First-principles data

1. Y8PdAg2 in C2/m, #12: r2SCAN meta-GGA occupation n_4d per Y atom 2.1, occupied Y 4d band center relative to the Fermi level -1.28 eV, occupation n_4d per Pd atom 9.2, occupied Pd 4d band center relative to the Fermi level -3.50 eV, occupation n_4d per Ag atom 9.7, occupied Ag 4d band center relative to the Fermi level -5.27 eV
2. RbCuThSe3 in Cmcm, #63: r2SCAN+rVV10 occupation n_4p per Rb atom 6.0, occupied Rb 4p band centre relative to the VBM -10.65 eV, occupation n_3d per Cu atom 9.8, occupied Cu 3d band centre relative to the VBM -1.55 eV, occupation n_6d per Th atom 2.4, occupation n_5f per Th atom 0.7
3. PtS2Cl6 in P-1: r2SCAN+rVV10 occupation n_5d per Pt atom 8.5, occupied Pt 5d band centre relative to the VBM -2.20 eV, occupation n_3p per S atom 3.6, occupation n_3p per Cl atom 5.2, occupied Cl 3p band centre relative to the VBM -3.00 eV
4. Ti2Ni4Al3 in P-3m1, #164: r2SCAN meta-GGA plasma energy 3.10 eV, vF,rms 2.82 ×10⁵ m/s, electrical resistivity times electron MFP 15.7 ×10⁻¹⁶ Ω m², lowest free-carrier plasma energy 3.03 eV, largest intraband plasma frequency 3.13 eV, ρλ product along the best axis 15.2 ×10⁻¹⁶ Ω m²
5. PaSb2 in P4/nmm, 121Sb Mössbauer spectrum: r2SCAN+rVV10 average Mössbauer isomer shift (IS) referenced to InSb 0.19 mm/s
6. Na2CdIrCl8 in P2/m, #10: r2SCAN+rVV10 magnetization M 0.0 μB/atom
7. Ca9In4 in I4/m: r2SCAN meta-GGA mean atomic volume 33 Å³ per atom
8. TlScMo2O8 in P-3m1, #164: HSE06 hybrid DFT calculated smallest direct band-gap energy Eg,dir 4.84 eV, calculated band gap in the presence of spin-orbit coupling 4.79 eV, calculated direct gap Eg,dir with spin-orbit coupling included 4.83 eV